{"formula": "monoclinic La2GeS5", "sg": "P21/c, No. 14", "xc": "r2SCAN", "shortest Ge–S bond length [Å]": 2.19, "shortest La–S bond length [Å]": 2.85}
{"formula": "tetragonal EuFe2As2", "sg": "I4/mmm, No. 139", "xc": "r2SCAN", "shortest Fe–As bond length [Å]": 2.42, "shortest Eu–As bond length [Å]": 3.24}
{"formula": "triclinic Rb2Co(H2P2O7)2·2H2O", "sg": "P-1, No. 2", "xc": "r²SCAN+U", "shortest H–O bond length [Å]": 0.98, "shortest P–O bond length [Å]": 1.50, "shortest Co–O bond length [Å]": 2.09, "shortest Rb–O bond length [Å]": 2.90}
{"formula": "rhombohedral Sr3NiIrO6", "sg": "R-3c, No. 167", "xc": "r²SCAN+U", "shortest Ir–O bond length [Å]": 2.02, "shortest Ni–O bond length [Å]": 2.18, "shortest Sr–O bond length [Å]": 2.48}
{"formula": "orthorhombic YMnS3", "sg": "Pnma, No. 62", "xc": "r2SCAN", "shortest Mn–S bond length [Å]": 2.37, "shortest Y–S bond length [Å]": 2.73}
{"formula": "rhombohedral Ba3In(BO3)3", "sg": "R-3, No. 148", "xc": "r2SCAN", "shortest B–O bond length [Å]": 1.37, "shortest In–O bond length [Å]": 2.16, "shortest Ba–O bond length [Å]": 2.68}
{"formula": "Ruddlesden–Popper SrDy2Al2O7", "xc": "r2SCAN", "shortest Al–O bond length [Å]": 1.85, "shortest Dy–O bond length [Å]": 2.21, "shortest Sr–O bond length [Å]": 2.61}
{"formula": "orthorhombic BaPdO2", "sg": "Cmcm, No. 63", "xc": "r2SCAN", "shortest Pd–O bond length [Å]": 2.04, "shortest Ba–O bond length [Å]": 2.60}
{"formula": "triclinic Ta3S5", "sg": "P1, No. 1", "xc": "r2SCAN", "shortest Ta–S bond length [Å]": 2.36}
{"formula": "cubic spinel ZnIn2O4", "xc": "r2SCAN", "shortest Zn–O bond length [Å]": 2.02, "shortest In–O bond length [Å]": 2.18}
{"formula": "trigonal Li2CeN2", "sg": "P-3m1, No. 164", "xc": "r2SCAN", "shortest Li–N bond length [Å]": 2.05, "shortest Ce–N bond length [Å]": 2.41}
{"formula": "rhombohedral Bi2SeS2", "sg": "R-3m, No. 166", "xc": "r²SCAN+rVV10", "shortest Bi–S bond length [Å]": 2.73, "shortest Bi–Se bond length [Å]": 3.07}
{"formula": "monoclinic CrMo2S4", "sg": "C2/c, No. 15", "xc": "r2SCAN", "shortest Mo–S bond length [Å]": 2.35, "shortest Cr–S bond length [Å]": 2.39}
{"formula": "tetragonal Sr2CoO2Cl2", "sg": "I4/mmm, No. 139", "xc": "r²SCAN+U", "shortest Co–O bond length [Å]": 2.03, "shortest Sr–O bond length [Å]": 2.60, "shortest Co–Cl bond length [Å]": 2.74}
{"formula": "Li4RuH6", "sg": "R-3c", "xc": "r2SCAN", "shortest Ru–H bond length [Å]": 1.71, "shortest Li–H bond length [Å]": 2.03}
{"formula": "bikitaite (LiAlSi2O6·H2O)", "sg": "P1, No. 1", "xc": "r2SCAN", "shortest H–O bond length [Å]": 0.97, "shortest Si–O bond length [Å]": 1.59, "shortest Al–O bond length [Å]": 1.72, "shortest Li–O bond length [Å]": 1.93}
{"formula": "orthorhombic V2O3", "sg": "Iba2, No. 45", "xc": "r²SCAN+U", "shortest V–O bond length [Å]": 1.96}
{"formula": "monoclinic K2Al2O3F2", "sg": "C2/m, No. 12", "xc": "r2SCAN", "shortest Al–O bond length [Å]": 1.73, "shortest Al–F bond length [Å]": 1.74, "shortest K–F bond length [Å]": 2.66, "shortest K–O bond length [Å]": 2.66}
{"formula": "spinel CuRh2S4", "sg": "Fd-3m, No. 227", "xc": "r2SCAN", "shortest Cu–S bond length [Å]": 2.27, "shortest Rh–S bond length [Å]": 2.37}
{"formula": "monoclinic Cu2CdSiTeSe3", "sg": "Cm, No. 8", "xc": "r2SCAN", "shortest Si–Se bond length [Å]": 2.31, "shortest Cu–Se bond length [Å]": 2.42, "shortest Si–Te bond length [Å]": 2.52, "shortest Cd–Se bond length [Å]": 2.66}
{"formula": "monoclinic Sr2Sn3O8", "sg": "C2/m, No. 12", "xc": "r2SCAN", "shortest Sn–O bond length [Å]": 2.05, "shortest Sr–O bond length [Å]": 2.44}
{"formula": "monoclinic SiAsS3", "sg": "C2/m, No. 12", "xc": "r²SCAN+rVV10", "shortest Si–S bond length [Å]": 2.12, "shortest As–S bond length [Å]": 2.54}
{"formula": "orthorhombic BiRh3O6", "sg": "Cmmm, No. 65", "xc": "r2SCAN", "shortest Rh–O bond length [Å]": 1.97, "shortest Bi–O bond length [Å]": 2.33}
{"formula": "Cu2B2Se3S", "sg": "C2", "xc": "r2SCAN", "shortest B–S bond length [Å]": 1.95, "shortest B–Se bond length [Å]": 2.09, "shortest Cu–S bond length [Å]": 2.26}
{"formula": "hexagonal InS", "sg": "P63/mmc, No. 194", "xc": "r²SCAN+rVV10", "shortest In–S bond length [Å]": 2.52}
{"formula": "monoclinic CuZnGaSe3", "sg": "Cm, No. 8", "xc": "r2SCAN", "shortest Ga–Se bond length [Å]": 2.38, "shortest Cu–Se bond length [Å]": 2.39, "shortest Zn–Se bond length [Å]": 2.43}
{"formula": "rhombohedral Ba3W2O9", "sg": "R-3m, No. 166", "xc": "r2SCAN", "shortest W–O bond length [Å]": 1.82, "shortest Ba–O bond length [Å]": 2.79}
{"formula": "orthorhombic TaO(PO4)", "sg": "Pnma, No. 62", "xc": "r2SCAN", "shortest P–O bond length [Å]": 1.52, "shortest Ta–O bond length [Å]": 1.89}
{"formula": "spinel MgCo2O4", "xc": "r²SCAN+U", "shortest Co–O bond length [Å]": 1.92, "shortest Mg–O bond length [Å]": 1.94}
{"formula": "orthorhombic MgCdTe2", "sg": "Amm2, No. 38", "xc": "r²SCAN+rVV10", "shortest Mg–Te bond length [Å]": 2.77, "shortest Cd–Te bond length [Å]": 2.80}
{"formula": "tetragonal FeSb2O6", "sg": "P42/mnm, No. 136", "xc": "r2SCAN", "shortest Sb–O bond length [Å]": 2.00, "shortest Fe–O bond length [Å]": 2.05}
{"formula": "rhombohedral KYbSe2", "sg": "R-3m, No. 166", "xc": "r²SCAN+rVV10", "shortest Yb–Se bond length [Å]": 2.85, "shortest K–Se bond length [Å]": 3.27}